Simulation summary

With r²SCAN+U, we obtain for Fe₁₂O₁₃ [P1̄] a maximum on-site magnetic moment of 3.90 μ_B, a magnetisation μ_0M of 0.00 T and a lowest energy among non-FM spin configurations, referenced to FM of -45 meV per magnetic atom.